DFT results

When a Te$_{\mathrm{S}}$ center (next to 1 Hg and 3 Zn) in HgZnSSe (Cm, monoclinic) (1-in-9 replacement) is calculated with DFT (LDA) (remark: doubtful: it includes the strain energy of another functional's geometry), the substitution energy is 0.5 eV.

We ran N12 on a neutral Ca$_{\mathrm{i}}$ center in CaIn$_2$TiO$_6$ (R3, rhombohedral) (supercell size: 40 atoms, reference: pure elements) (remark: doubtful: it includes the strain energy of another functional's geometry) and found that its ΔE$_f$ is 0.9 eV.

We ran DFT-HSE06 on a Bi$_{\mathrm{Co}}$ center in TiCoSi (P$\bar{6}$2m, hexagonal) (1-in-9 replacement) and found that its mean density of states in a window of roughly ±0.4 eV centred on E$_F$ is 0.320 states/eV per atom.

We ran DFT-HSE06 on CsRb$_3$Tl$_2$Cl$_{10}$ (Pmm2, orthorhombic) (remark: doubtful: the cell and its end members may not have kept one structure) and found that its enthalpy of mixing ΔH$_{mix}$ from the I4mm end members Cs$_2$TlCl$_5$ and Rb$_2$TlCl$_5$ is 0.869 meV atom⁻¹.

We ran TASK on a two-dimensional structure of Zr$_2$Se$_3$Te (Cm, monoclinic) (2 layers thick) (remark: doubtful) and found that its valence band maximum below the vacuum level is 5.3 eV.

We ran DFT-PBEsol on the MgSc$_3$In$_2$(110) surface (P4/mmm, tetragonal) (film thickness 10.0 Å) and found that its WF is 4.1 eV.

We ran LAK on a neutral Sr$_{\mathrm{i}}$ center in BaSrMg$_4$ (F$\bar{4}$3m, cubic) (simulation box of 24 atoms) and found that its mean density of states in a window of roughly ±0.4 eV centred on E$_F$ is 0.702 states/eV per atom.

When Ge$_6$C (R3m, rhombohedral) is calculated with DFT-PBEsol, the mean density of states in a window of roughly ±0.4 eV centred on E$_F$ is 0.123 states/eV per atom.

When SrRhSn (P4/nmm, tetragonal) is calculated with PET-OMAD-S (machine-learned potential), the elastic stiffness c44 is 22.09 GPa, the Poisson's ratio (Voigt–Reuss–Hill average) is 0.281, the longitudinal sound velocity v$_l$ (polycrystalline) is 3.420 km/s, the v$_t$ (polycrystal) is 1.888 km/s and the elastic Debye temperature θ$_D$ is 214.0 K.

When Ta$_3$V$_3$N$_{10}$ (Amm2, orthorhombic) is calculated with DFT-HSE06 (remark: doubtful: it includes the strain energy of another functional's geometry), the enthalpy of mixing ΔH$_{mix}$ from the Cmcm end members Ta$_3$N$_5$ and V$_3$N$_5$ is 35.41 meV atom⁻¹.

We ran HISS on the Sc$_2$ZrPd(110) surface (P4/mmm, tetragonal) (film thickness 7.0 Å) and found that its WF is 3.4 eV.

We ran DFT-PBEsol on Sn substituting for Sb in NaGeSb (P63mc) (1 in 8) (remark: doubtful) and found that its total magnetization of the cell is 0.141 Bohr magnetons and its largest local magnetic moment (spin contribution) is 0.012 Bohr magnetons.